{"formula": "Ca3 S4 Sb2 Te2", "sg": "R-3m, no. 166", "xc": "B1WC", "theoretical energy gap [eV]": 1.68}
{"formula": "As1 Ga4 N3", "sg": "P3m1, no. 156", "xc": "HSE06", "density of states N(E) averaged over approximately E_F ± 0.2 eV [states/eV per atom]": 0.061}
{"formula": "Ge2 Sn1 Ta1", "sg": "Pmc2_1, no. 26", "xc": "PBEsol", "remark": "without LO-TO splitting", "top zone-centre optical mode [1/cm]": 235}
{"formula": "RuIr2", "sg": "P-3m1", "xc": "PBEsol", "remark": "without LO-TO splitting", "top zone-centre optical mode [1/cm]": 241}
{"formula": "Cd1 Mg2 Se3 Te1 Zn1", "sg": "Pmm2, no. 25", "xc": "r2SCAN", "formation energy [eV per atom]": -1.04}
{"formula": "As2 Ba1 Hg1 Sr1", "sg": "Cmc2_1, no. 36", "xc": "r2SCAN", "average electron effective mass [m_e]": 0.12}
{"formula": "Al3 Co1 Ta2", "sg": "R-3m, no. 166", "case": "uniaxial strain ε = -0.5% along [11-20]", "xc": "r²SCAN+rVV10", "cell volume per atom [A^3/atom]": 14.4}
{"formula": "InGa4N3As2", "sg": "R3m", "xc": "LDA", "density of states N(E) averaged over approximately E_F ± 0.2 eV [states/eV per atom]": 0.119}